First-principles data

pyrochlore lutetium pyrogermanate by DFT-r2SCAN -> magnetic moment 0.00 μB/atom
HgBeTe2 (I-42d, tetragonal) by r²SCAN+rVV10 -> calculated band gap 1.45 eV
Zr4VMn6Si (P-3m1, trigonal), double counting: fixed, bands: r2scan, kelvin: 600 by r²SCAN+DMFT at 600 K with a fixed double counting, paramagnetic -> paramagnet's gap by DMFT 0.0 eV, paramagnet's largest lasting local moment along one axis by DMFT 1.09 μB, largest instantaneous local moment along one axis by DMFT 2.37 μB
Au2IrWSe6 (C2/m) by r²SCAN+rVV10 -> density 8.86 g/cm³, energy above competing phases 134 meV/atom, cohesive energy 4.21 eV/atom, states at Fermi level 0.36 per eV per atom